Calculated properties

crystal & case & method & result \\
\hline
hydrogen-passivated silicon (001) 2×1 surface at +3.0% strain parallel to the surface & neutral P atom on Si's site, slab model with a 2.51 nm² lateral cell & r²SCAN+rVV10 & average P–host bond length for P in the sixth atomic layer 2.37 Å; mean length of the P atom's bonds to the host (in the ninth atomic layer) 2.37 Å; mean length of the P atom's bonds to the host (in the top atomic layer, without that site's H) 2.34 Å \\
otherwise bare Si(001)-2×1 surface with a full top layer of Sb atoms & reaction P (adatom) + Sb (top layer) → P (top layer) + Sb (adatom) (incorporation of an adatom), slab model with a 2.36 nm² lateral cell & r²SCAN+rVV10 & avg. P-substrate bond distance (adatom) 2.52 Å \\
clean GaAs(001)-β2(2×4) & neutral P atom on As's site, slab model with a 2.55 nm² lateral cell & r²SCAN+rVV10 & bond-averaged d(P–host) for P in the surface atomic layer 2.37 Å; mean length of the P atom's bonds to the host (in the third atomic layer (a fourfold site)) 2.35 Å; mean length of the P atom's bonds to the host (in the third atomic layer (a threefold site next to one anion)) 2.37 Å; mean length of the P atom's bonds to the host (in the fifth atomic layer) 2.36 Å; mean length of the P atom's bonds to the host (in the seventh atomic layer) 2.37 Å \\
clean Ge(111)-2×2 with adatoms & neutral P atom on Ge's site, 1.66 nm² cell & r²SCAN+rVV10 & mean length of the P atom's bonds to the host (in an adatom's place) 2.57 Å; mean length of the P atom's bonds to the host (in the top atomic layer (a site that bears an adatom)) 2.49 Å; mean length of the P atom's bonds to the host (in the top atomic layer (a threefold site)) 2.36 Å; average P–host bond length for P in the second atomic layer 2.47 Å; average bond length between P in the third atomic layer and its host neighbors 2.37 Å; average P–host bond length for P in the sixth atomic layer 2.41 Å \\